{"formula": "MnP-type PdSi", "sg": "Pnma", "xc": "TM", "N(E) within ~0.2 eV of EF [states/eV per atom]": 0.293}